formula, space group, system, functional, mean Bader charge per atom for 3 N atoms lying 2.4 Å from the defect center [e], mean Bader charge per atom for 3 Si atoms lying 2.7 Å from the defect center [e], mean Bader charge per atom for 6 N atoms lying 2.9 Å from the defect center [e], mean Bader charge per atom for 4 Si atoms lying 3.1 Å from the defect center [e]
β-silicon nitride, P63/m, "Pt interstitial, q = 0", DFT-r2SCAN, -2.24, 3.05, -2.30, 3.08